DFT results

pristine tetragonal W2N(001) adopting the β-Mo2N structure, reaction Hf(NMe2)4 → Hf(NMe2)3* + NMe2* (Hf(NMe2)4 = tetrakis(dimethylamido)hafnium), in-plane cell area 1.46 nm² by r2SCAN+rVV10 (remark: not checked against measurements; the slab has a lower form) → ΔE_rxn (separated reactants → adsorbed products) -4.68 eV
pristine (100) surface of TiN, reaction [C4H9S]* + WOCl4 → Cl* + [C4H9S]WOCl3 at a full inhibitor layer of butanethiol (bound by BuSH → C4H9S* + ½ H2; 5.6 per nm²), in-plane cell area 1.78 nm² by optB88-vdW//r2SCAN+rVV10 (remark: not checked against measurements; other bonds change too; the reference layer relaxed to a lower form) → reaction energy from the separated reactants to the separated products 0.76 eV
bare Mo(110), reaction MoO2Cl2 → MoO2Cl* + Cl* at a full inhibitor layer of iodoethane (bound by EtI → C2H5* + I*; 2.6 per nm²), 1.54 nm² cell by optB88-vdW//r2SCAN+rVV10 (remark: not checked against measurements; the inhibitors move aside, over an unknown barrier) → ΔE_rxn (separated reactants → adsorbed products) -3.07 eV
amorphous HfO2 with 6.7 OH/nm², reaction [C3H3N2]H* + Hf(NMe2)4 → [C3H3N2]Hf(NMe2)3* + HNMe2 (Hf(NMe2)4 = tetrakis(dimethylamido)hafnium) at a full inhibitor layer of imidazole (bound by imidazole + OH* → C3H3N2* + H2O; 3.3 per nm²), less one molecule per cell,, in-plane cell area 1.19 nm² by HSE06-D3(BJ)//r2SCAN+rVV10 (remark: not checked against measurements; one patch of a glass that a learned potential made; other bonds change too) → ΔE_rxn (separated reactants → adsorbed products) -2.16 eV, reaction energy from the separated reactants to the separated products -1.76 eV
2×1 reconstruction of Si(100) with one NH2 and one H coadsorbed on each dimer and NH2 at the same end of every dimer in a row, reaction N-H* + HfCp(NMe2)3 → N-Hf(C5H5)(NMe2)2* + HNMe2 (HfCp(NMe2)3 = (cyclopentadienyl)tris(dimethylamido)hafnium), in-plane cell area 1.18 nm² by optB88-vdW//r2SCAN+rVV10 (remark: not checked against measurements) → ΔE_rxn (separated reactants → adsorbed products) -0.93 eV, reaction energy from the separated reactants to the separated products -0.74 eV, energy cost of desorbing the volatile by-product 0.19 eV
amorphous SiO2 with 4.1 OH/nm², reaction O-[C3H9Si]* + ZrCp(NMe2)3 → O-Zr(C5H5)(NMe2)2* + [C3H9Si]NMe2 (ZrCp(NMe2)3 = (cyclopentadienyl)tris(dimethylamido)zirconium) at a full inhibitor layer of (dimethylamino)trimethylsilane (bound by SiMe3(NMe2) + H* → SiC3H9* + C2H7N; 2.8 per nm²), less one molecule per cell,, in-plane cell area 1.45 nm² by optB88-vdW//r2SCAN+rVV10 (remark: not checked against measurements; a spectator ligand has slipped on or left its metal; one patch of a glass that a learned potential made; the slab has a lower form) → ΔE_rxn (separated reactants → adsorbed products) -0.12 eV
bare Ru(0001) surface, reaction Hf(MeCp)2Me2 → C14H19Hf* + H* (by C-H scission; Hf(MeCp)2Me2 = dimethylbis(methylcyclopentadienyl)hafnium), in-plane cell area 1.57 nm² by optB88-vdW//r2SCAN+rVV10 (remark: not checked against measurements) → reaction energy from the separated reactants to the adsorbed products, with the surface annealed -2.25 eV
non-crystalline Al2O3 with an areal fluorine density of 7.2 atoms nm⁻², reaction F* + Hf(MeCp)2Me(OMe) → Me* + Hf(MeCp)2F(OMe) (Hf(MeCp)2Me(OMe) = methoxo(methyl)bis(methylcyclopentadienyl)hafnium), in-plane cell area 2.22 nm² by r2SCAN+rVV10 (remark: not checked against measurements; one patch of a glass that a learned potential made; the slab has a lower form) → ΔE_rxn (separated reactants → adsorbed products) -1.23 eV
Si0.5Ge0.5(100)-(2×1):H (1 H per dimer atom), reaction Ge-H* + SiCl4 → Ge-Cl* + SiHCl3, in-plane cell area 1.22 nm² by optB88-vdW//r2SCAN+rVV10 (remark: not checked against measurements; one random arrangement of the alloy) → ΔE_rxn (separated reactants → adsorbed products) -0.45 eV, reaction energy from the separated reactants to the separated products -0.05 eV, energy cost of desorbing the volatile by-product 0.41 eV
amorphous MoO3 with 4.1 OH per nm² (a model of molybdenum's native oxide), carrying the product of O-H* + Ru(EtCp)2 → O-Ru(EtCp)* + EtCpH, reaction Ru(EtCp)* + H2 → RuH(EtCp)* + H* (with that H on an atom that held the fragment), in-plane cell area 1.46 nm² by r2SCAN+rVV10 (remark: not checked against measurements; one patch of a glass that a learned potential made; the reference surface relaxed to a lower form) → ΔE_rxn (separated reactants → adsorbed products) -0.31 eV
bare Cu(111) surface, reaction Ru(C6H6)(chd) → Ru(chd)* + C6H6* (Ru(C6H6)(chd) = (benzene)(1,3-cyclohexadiene)ruthenium), in-plane cell area 0.88 nm² by RPBE//r2SCAN+rVV10 (remark: not checked against measurements) → ΔE_rxn (separated reactants → adsorbed products) 1.78 eV
amorphous Si3N4 with 4.3 NH2 and 4.3 NH per nm², carrying the product of N-H* + Ru(cymene)(chd) → N-Ru(cymene)(chd·H)*, reaction Ru(cymene)(chd·H)* + H2 → Ru(chd·H)(H2)* + cymene (with the co-reactant's H-H bond parted), in-plane cell area 1.16 nm² by ωB97M-V//r2SCAN+rVV10 (remark: not checked against measurements; its edge-sharing tetrahedra may be unusually reactive; one patch of a glass that a learned potential made; the reference surface relaxed to a lower form; the slab has a lower form; the surface rearranged as it relaxed) → ΔE_rxn (separated reactants → adsorbed products) -0.51 eV, reaction energy from the separated reactants to the separated products 0.38 eV, energy cost of desorbing the volatile by-product 0.89 eV